DFT results

We ran r²SCAN on a Sc-on-Ni substitution (Sc(Ni)) in ilmenite NiTiO3 [R-3, No. 148] (sublattice concentration 1/8) (remark: not the ground state) and found that its computed widest gap near the Fermi level is 2.052 eV and its computed gap between filled and empty levels is 0.000 eV.
We ran HSE06 on an As-on-Te substitution (As(Te)) (site 1 of 2) in Pb8SSe3Te4 [R-3m, No. 166] (sublattice concentration 1/8) and found that its computed widest gap near the Fermi level is 0.746 eV and its computed gap between filled and empty levels is 0.000 eV.
We ran LDA on a neutral Ga-on-Al antisite (Ga(Al)) in InGa2AlAs4 [I-4, No. 82] (32 atoms per supercell) and found that its computed widest gap near the Fermi level is 0.270 eV and its computed gap between filled and empty levels is 0.270 eV.
We ran DSH on an Au-on-Ga substitution (Au(Ga)) in spinel ZnGa2O4 (doped with 12.5% gold) (remark: doubtful) and found that its computed widest gap near the Fermi level is 3.113 eV.